First-principles data

titanium iron arsenide (TiFeAs) (space group P-62m) | r2SCAN+DMFT at 600 K with a fixed double counting, paramagnetic | DMFT spectral gap in the paramagnetic state: 0.0 eV | DMFT instantaneous local magnetic moment: 1.961 μB | long-time μ_loc (DMFT): 1.12 μB